Compound; Space group; System; Functional; IP [eV]
PbNiF6; R-3; (01-12) surface, ending in F over 2 F, from the bulk band edges; HSE06; 10.3